Simulation summary

| formula | symmetry | method | atomic volume [Å^3/atom] |
|---|---|---|---|
| Mg₄CoPt₃Sb₄ | P-43m | r2SCAN-L | 20 |